Simulation summary

According to DFT-r2SCAN, a dilute P solute in Ni3GeSi5 in Cmce has a heat of solution of P of 0.14 eV, a heat of solution of P at saturation of 0.44 eV, a change of volume by one atom of P of -1.8 Å³ and an excess of the heat at saturation over that from the element of 0.31 eV.